Computed values

r²SCAN+rVV10 run on Ir(111), with a quarter layer of O in fcc hollows (2×2), band of the bend of CH bonded to two C, Ir and Pt (the 3rd highest in wavenumber of 4 such; one mode per cell) at the reacting site after the step Pt(MeCp)Me3 → C9H15Pt* + H* (Pt(MeCp)Me3 dissociates at a C-H bond of the ring's methyl), 1.0 nm² cell (remark: not checked against measurements; the product may have lower forms) finished: infrared intensity per cell for polarization perpendicular to the surface = 4.3 km/mol
BEEF-vdW on rescaled rev-vdW-DF2 geometries run on layer of atomic O on the Si/Ti-terminated C54-TiSi2(131) surface, axes a < b < c, 9.5 O atoms/nm² (remark: the same calculation in rev-vdW-DF2 missed its lab check on pure metals) finished: mean adsorption energy per O atom, O taken from gaseous H2O minus H2, negative if exothermic = -1.45 eV
optB88-vdW on rev-vdW-DF2 geometries run on (0001) face of bare cobalt, ordered monolayer of the thiol C6H5F9S (R-SH → RS* + ½ H2, R = 1H,1H,2H,2H-perfluorohexyl), 2.72 molecules/nm², 1 per cell (remark: not checked against measurements) finished: reaction energy per molecule relative to the uncoated surface and gas-phase molecules (negative = favorable) = -2.22 eV
vdW-DF2 run on adsorbed Si2Cl6 on bare Pd(111), coverage 0.95 per nm², reacted: split into SiCl3 (on Pd), 2 × Cl (on Pd) and SiCl (on Pd), 1 Si-Si and 2 Si-Cl bonds opened (remark: the same calculation in r2SCAN+rVV10 missed its lab check; other products may be lower) finished: energy change on reactive adsorption of the gas-phase molecule (negative if exothermic) = -2.42 eV
r²SCAN run on C segregant at the Σ3 (111)[1-10] STGB in bcc Ta, replacing the most tightly squeezed tantalum atom, one solute atom for every 0.76 nm² (remark: this method missed its lab check; the solute relaxes over 1 Å off that site) finished: ΔE_seg from a bulk Ta interstitial site (negative = attractive) = 0.21 eV
r²SCAN+rVV10 run on a shorted capacitor of tetragonal (P4mm) PbTiO3 (001) between Au(001) electrodes, 16 cation planes thick, ending in TiO2 below and PbO above, fcc Au strained to fit the film, abrupt single-domain model, polarized toward the top interface, planes counted from the interface that the polarization points away from (remark: not checked against measurements; the electrode is strained by up to 5.7%) finished: out-of-plane polar cation–anion displacement in cation layer 13 = 0.28 Å, out-of-plane polar cation–anion displacement in cation layer 14 = 0.37 Å, out-of-plane polar cation–anion displacement in cation layer 15 = 0.28 Å, out-of-plane polar cation–anion displacement in cation layer 16 = 0.40 Å
r²SCAN run on Cl occupying the oxygen site in amorphous 5:1:6 In-Ga-Zn oxide, substituting for O that had Zn neighbors at 1.94, 1.97 and 2.03 Å and one In at 2.10 Å, Fermi energy at the conduction band edge, with respect to ½Cl2 and ½O2 (remark: a learned potential made the glass; not checked against measurements; one site in one model; includes a lasting rearrangement of the glass) finished: formation energy in charge state +1 = 0.86 eV
r²SCAN run on amorphous GaZnO_x (Ga/Zn = 1/5), O atom (bonded to 1 Ga and 3 Zn; 3.53 Å from the defect) at interstitial H (charge -1; as a hydroxyl; nearest metals Zn at 2.3 Å, Zn at 2.3 Å, Zn at 2.4 Å, Zn at 2.6 Å and Zn at 2.9 Å) (remark: such values missed their lab check; a learned potential made the glass; it may ionize in a larger cell; metals trap two of the electrons, and in HSE06 such forms are almost never as stable as charge +1; includes a lasting rearrangement of the glass) finished: oxygen-17 quadrupolar coupling C_Q = -1.31 MHz, EFG asymmetry parameter η = 0.68
r²SCAN+rVV10 run on clean (100) surface of silicon with p(2×2) ordering of buckled dimers, I atom (bonded to Ti, and to Si of the surface; one of 3 alike) of intact adsorbed TiI4, coverage = 0.85/nm2 (remark: at best metastable, as a reacted form is lower) finished: bond distance R(I–Ti) = 2.95 Å, distance from adsorbate I to the bonded surface Si atom = 2.61 Å, height above the topmost non-hydrogen atom of the adsorbate-free surface = 2.0 Å
HSE06 run on cubic scandium oxide, vacancy–Mg complex (V_{O}–Mg_{Sc}), most favourable atomic arrangement for each defect charge (remark: not checked against measurements) finished: relaxation volume ΔV_rel of the -1 charge state, Fermi energy at the valence band edge = -0.5 Å³, relaxation volume ΔV_rel of the -1 charge state, Fermi energy at the conduction band edge = -1.8 Å³, minimum dE_f/dε over defect orientations for biaxial tensile strain in the (001) plane, q = -1, EF at the VBM = 2 meV/%, biaxial strain coefficient of the defect formation energy ((001) plane, tensile positive), highest value over all orientations, charge state -1, Fermi energy at the valence-band edge = 16 meV/%, lowest slope of formation energy vs. tensile strain among defect orientations, uniaxial stress along [110], charge -1, Fermi level at the valence band maximum = -5 meV/%, max. dE_f/dε over orientations (uniaxial stress ∥ [110], tensile ε > 0, q = -1, EF = E_VBM) = 13 meV/%
HSE06 run on zincblende gallium arsenide, H–N complex (H_{i}–N_{As}), charge 0, spin 1/2, about C3v symmetry, nucleus: Ga with 4 As at 2.44 to 2.45 Å, 3.9 Å from the atom with the most spin, mean of 3 alike (remark: the isotropic part lacks core polarization) finished: principal value of A(⁶⁹Ga) closest to zero = 118 MHz, gallium-69 hyperfine parameter along the principal axis of second-strongest coupling = 120 MHz, largest-magnitude principal value of the ⁶⁹Ga hyperfine tensor = 136 MHz
rev-vdW-DF2 run on AlH(CH3) adsorbed on Al/Sc-terminated Al3Sc(111) precovered with 8.6 Cl per nm², 1.16 nm² cell (remark: this method missed its lab check on clean surfaces; an adsorbed state may be short-lived) finished: E_form (ref. Al(s), CH4(g)) = -0.04 eV
r²SCAN run on monoclinic zirconia, Zr-site Pt (Pt_{Zr}), μ_tot(q = -3) = 1 μB, μ_tot(q = -4) = 0 μB, q = -4 in a metastable atomic configuration (remark: one charge is never the lowest (negative U); it has rearranged away from the named sites; the host also self-traps holes; such energies were too low in their lab check) finished: vertical photoluminescence energy for hole capture at charge -4 = 2.34 eV
HSE06 run on Pb2ZrTiO6 (PZT 50/50) (R3m, No. 160), Pd in an interstitial position (Pd_{i}) (remark: a further charge may be stable; a lower state may be missing; this method missed its lab check) finished: most positive thermodynamically stable charge state = 4 e, lowest stable defect charge state = 0.00 e
DD-r²SCAN run on corundum (alumina), Ag in an interstitial position (Ag_{i}), most favourable atomic arrangement for each defect charge (remark: the supercell may bias an open shell's anisotropy; not checked against measurements) finished: algebraically smallest eigenvalue of Pij, the elastic dipole tensor, in the +2 charge state with EF at the valence-band edge (positive if the crystal expands) = 19.1 eV, median eigenvalue of Pij for q = +2 and EF = Ev (positive = lattice expansion) = 22.8 eV, maximum eigenvalue of the elastic dipole tensor Pij for q = +2 and EF = E_VBM (positive = expansive) = 52.2 eV
ωB97M-V/C-PCM//B3LYP-D4 run on Si-Si scission by HF2⁻(aq) (Si model cluster: SiH2(SiH3)-SiH3), 1 M etchant, 6 more waters treated explicitly, associative channel (remark: this method missed its lab check; the change with temperature is unreliable; rough, as its top isn't a saddle) finished: log₁₀(k_TST/s⁻¹) per bond (80 °C, [etchant] = 1 M) = -5.0
DD-RSH-CAM run on zincblende zinc sulfide, Zn-site Re (Re_{Zn}) finished: nearest-neighbour Re–S distance, charge state 0 = 2.42 Å, displacement of Re from the lattice site in charge state 0 = 0.03 Å, nearest-neighbour Re–S distance, charge state -1 = 2.37 Å, displacement of Re from the lattice site in charge state -1 = 0.10 Å
r²SCAN+rVV10 run on bare GaSb(110), etch step Br2(g) → 2 Br (each on 1 Ga) (Br2 breaking its Br-Br bond), 1.58 nm² cell (remark: charges from the smooth valence density) finished: sum of the Bader charges of the atoms from the gas phase (products adsorbed) = -1.08 e
HSE06 run on an O vacancy with added NH near the interface of nitrided SiO2 on the polar faces of 4H-SiC, 0.9 Å into the amorphous SiO2 from interface 1, the Si face, (0001), of 4H-SiC against nitrided SiO2 (remark: one site in one model; shallow levels aren't counted; the passivant doesn't stay bonded at the defect; includes a wider rearrangement of the stack; its rebonding leaves an atom further out short of a bond) finished: trap charge state in equilibrium with EF at Ev of 4H-SiC = 2 e, stable charge state at the CBM of 4H-SiC = 0.00 e
HSE06 run on SiO2 on Si3N4, Si atom (bonded to 3 O at 1.56 Å; 2.2 Å from the defect's centre; 4.4 Å into the amorphous SiO2 from the other interface) at an O vacancy (charge +2; 5.2 Å into the amorphous SiO2 from the interface) in a stack (remark: one small model of the interface) finished: Si IAO charge (ground state) = 1.91 e
r²SCAN+rVV10 run on hydroxylated α-cristobalite SiO2(101) (single silanols, 4.9 OH/nm²), band of the antisymmetric deformation of CH3 bonded to Si (4 modes per cell) at the reacting site after the step O-H* + SiMe3(NC4H8) → O-SiMe2(NC4H8)* + CH4, cell covering 1.6 square nanometres (remark: not checked against measurements; the product may have lower forms) finished: infrared intensity per cell for polarization perpendicular to the surface = 6.1 km/mol
HSE06 run on 4H-silicon carbide (P6_3mc, No. 186), Si-site vanadium, most favourable atomic arrangement for each defect charge (remark: not checked against measurements) finished: algebraically smallest eigenvalue of Pij, the elastic dipole tensor, in the +1 charge state with EF at the valence-band edge (positive if the crystal expands) = -0.7 eV, median eigenvalue of Pij for q = +1 and EF = Ev (positive = lattice expansion) = 4.5 eV, maximum eigenvalue of the elastic dipole tensor Pij for q = +1 and EF = E_VBM (positive = expansive) = 4.5 eV
r²SCAN on HSE06 geometries run on HfZrO4 (Pc), Al on Hf's site next to C on O's site, polar orthorhombic phase, Hf and Zr in alternate (001) planes, charge 0, spin 1/2, on the O site with 2 Hf and 1 Zr at a mean 2.11 Å, about C1 symmetry, nucleus: Al with 3 O at 1.77 to 1.85 Å and 1 C at 1.93 Å, part of the defect, 1.93 Å from the atom with the most spin (remark: the isotropic part lacks core polarization) finished: a_iso(²⁷Al) = -52.7 MHz, b(²⁷Al) = (A∥ − A_iso)/2 = 1.87 MHz
DD-RSH-CAM run on B-niobium pentoxide (C2/c, No. 15), Nb-site Co (Co_{Nb}) (remark: less sure for a partly filled d or f shell; this method missed its lab check) finished: (4+/5+) charge transition level above the VBM = 0.78 eV, (4+/5+) charge transition level below the CBM = 4.03 eV, (3+/4+) charge transition level above the VBM = 1.26 eV, (3+/4+) charge transition level below the CBM = 3.55 eV, (-/3+) charge transition level above the VBM = 2.06 eV, (-/3+) charge transition level below the CBM = 2.76 eV
HSE06-D3(BJ)//r²SCAN+rVV10 run on H-covered 2×1 reconstruction of diamond(001), neutral Sn atom on C's site, cell cross-section 1.01 nm² parallel to the surface (remark: r2SCAN+rVV10 missed its lab check; includes a rearrangement of the surface) finished: E(layer 6) − E(layer 9) = -0.09 eV
rev-vdW-DF2//r²SCAN+rVV10 run on CHF3 + bare wurtzite ZnO(10-10) system, associative (non-dissociative) adsorption at 0.75 nm⁻² (remark: not checked against measurements) finished: energy of adsorption, negative when adsorption is favorable = -0.42 eV
RPBE ΔSCF on r²SCAN+rVV10 geometries run on bare cubic TaN(100), distorted, C atom (bonded to N and 2 C; one of 2 alike) of intact adsorbed benzotriazole, coverage 0.65 per nm² (remark: not checked against measurements; the thin slab distorts; the surface is metastable, as it has a lower form; the slab is probably too thin, so it may be 0.4 eV off) finished: core-level C 1s binding-energy shift (relative to C bonded to N and 2 C in gaseous benzotriazole, a mean over 2 such atoms, after adding the adsorbate-free surface's work function) = -2.43 eV
optB88-vdW//rev-vdW-DF2 run on the reaction NiCp(NO)* → Ni(NO)* + (Cp)* on Ni-terminated δ-Ni2Si(100) (axes b < a < c) precovered with 22.9 Ni per nm², 1.05 nm² cell (remark: the same calculation in rev-vdW-DF2 missed its lab check on clean surfaces' barriers; the saddle has no imaginary mode on a rigid slab; the clean surface was searched harder than the layer) finished: ΔEa,app (covered − clean), with gas-phase reference states = -1.77 eV
HSE06 on r²SCAN geometries run on amorphous GaZnO_x (Ga/Zn = 1/1), O atom (bonded to 1 Ga and 2 Zn; 3.70 Å from the defect) at an O vacancy holding one H (charge -1; as H on metal; the missing O was bonded to 2 Ga and 1 Zn; nearest metals Ga at 1.4 Å, Ga at 2.0 Å, Zn at 2.0 Å, Ga at 3.3 Å and Ga at 3.5 Å) (remark: such values missed their lab check; a learned potential made the glass; metals trap two of the electrons; includes a lasting rearrangement of the glass) finished: oxygen-17 quadrupolar coupling C_Q = 4.21 MHz
DD-r²SCAN run on wurtzite AlN (P63mc), W on Al's site, net spin 1 μB at charge +2 and 2 μB at charge +1 (remark: such values missed their lab check) finished: vertical emission energy for radiative electron capture at charge state +2 = 3.19 eV, vertical electron photoionization energy of the defect in charge state +1 = 4.84 eV, vertical photoluminescence energy for hole capture at charge +1 = 1.81 eV, vertical optical transition energy for hole ionization at q = +2 = 3.46 eV
r²SCAN run on tetragonal (P42/nmc) HfO2 with Lu on 6.25% of the cation sites and compensating vacancies on 1.56% of the O sites, clamped to the polar phase's (001) plane at +2% biaxial strain, in its own lowest orientation, one quasi-random Hf30Lu2O63 cell (remark: not checked against measurements; the tetragonal cell is distorted, and is tetragonal only on average) finished: average ion-clamped dielectric constant ε∞ = 4.51
HSE06-D3(BJ) on r²SCAN+rVV10 geometries run on MoSSe (S-Mo-Se upward) atop MoSSe (Se-Mo-S upward) in the stacking halfway from AbA BcB to AbA CaC, biaxially strained by -4%, stacking written from the bottom layer up, anion sites capitalized (remark: not checked against measurements; sensitive to the layer spacing, which this method didn't relax) finished: energy relative to AbA BcB stacking = 25.30 meV per unit cell